{"formula": "B6CrTa2", "sg": "P6/mmm, No. 191", "case": "aluminum on the boron site (site 1 of 2), 1 of 24 replaced", "xc": "PBEsol", "density of states within about 0.4 eV of the Fermi level [states/eV per atom]": 0.397, "spin polarisation near the Fermi level [%]": 27.35, "net spin moment of the cell [μB]": 6.908, "largest spin moment on one atom [μB]": 1.669}
{"formula": "Rb2AgVSe4", "sg": "Fddd", "case": "(100) surface, 5.9 Å film", "xc": "r2SCAN", "electron affinity [eV]": 3.73}
{"formula": "N4V3W3", "sg": "P4mm, No. 99", "xc": "r2SCAN+SOC", "remark": "doubtful: it includes the strain energy of another functional's geometry", "formation energy [eV/atom]": -0.71}
{"formula": "MgSc2Sn2", "sg": "P4/mbm, No. 127", "xc": "r2SCAN", "reflectance at 589 nm [%]": 51.78, "refractive index at 589 nm": 2.865, "extinction coefficient at 589 nm": 2.971, "refractive index at 193 nm": 0.964, "extinction coefficient at 193 nm": 2.382}
{"formula": "Bi2F8Fe", "sg": "C2/m, No. 12", "case": "(010) surface, 7.3 Å thick layer", "xc": "r2SCAN+rVV10", "remark": "doubtful: it includes the strain energy of another functional's geometry", "surface energy [J/m2]": 0.54}
{"formula": "RhSc3", "sg": "Pnma, No. 62", "case": "(100) surface, 9.8 Å thick layer", "xc": "PBEsol", "surface energy [J/m2]": 1.54}
{"formula": "AsSn2Te", "sg": "R3m, No. 160", "case": "germanium on the arsenic site, 1 of 7 replaced", "xc": "r2SCAN+SOC", "remark": "doubtful: it includes the strain energy of another functional's geometry", "substitution energy [eV]": 0.65}
{"formula": "Ru2CuAl3", "sg": "P4/nmm", "case": "(100) surface, 4.2 Å film", "xc": "LDA", "work function [eV]": 4.55}
{"formula": "SSc", "sg": "P63/mmc, No. 194", "case": "(10-10) surface, 12.3 Å thick layer", "xc": "HSE06", "remark": "doubtful: it includes the strain energy of another functional's geometry", "surface energy [J/m2]": 0.92}
{"formula": "Ge2Pt2Y", "sg": "Cmme, No. 67", "xc": "PBEsol", "lattice constant a [Å]": 5.892, "lattice constant b [Å]": 5.921, "lattice constant c [Å]": 10.37}
{"formula": "NiSc5", "sg": "P-1, No. 2", "xc": "r2SCAN", "lattice constant a [Å]": 3.315, "lattice constant b [Å]": 5.799, "lattice constant c [Å]": 7.666, "density [g/cm³]": 3.595, "mean distance to the nearest neighbour [Å]": 2.794, "mean distance from Ni to its 8 nearest neighbours [Å]": 2.744}
{"formula": "Zr6BiSb", "sg": "Pm-3", "case": "neutral Bi interstitial, 32-atom cell, from the pure elements", "xc": "r2SCAN", "formation energy [eV]": 2.77}